Calculated properties

| compound | space group | theory | m<sub>e</sub>* [m_e] |
|---|---|---|---|
| ordered K<sub>0.5</sub>Na<sub>0.5</sub>Li<sub>2</sub>AgI<sub>4</sub> | Cm | HSE | 0.35 |